When TiPdCd (space group P4/nmm) is calculated with r2SCAN meta-GGA, the unscreened plasma energy of free electrons is 4.81 eV, the least unscreened plasma energy over polarisations is 2.78 eV, the lowest plasmon is 10.32 eV, the plasmonic quality −ε1/ε2 at 633 nm is 0.47, the sunlight absorbed by an opaque piece is 35 % and the daylight through a 10 nm film is 22 %.
We ran r2SCAN meta-GGA on Sr8AuGa2 (space group C2/m) (remark: metallic, and in good metals electrons carry most of the heat) and found that its bulk over shear modulus is 1.74, its longitudinal sound speed is 2.91 km/s, its transverse sound speed is 1.66 km/s, its mean sound speed is 1.84 km/s, its Debye temperature is 163 K and its minimum lattice thermal conductivity is 0.31 W/(m K).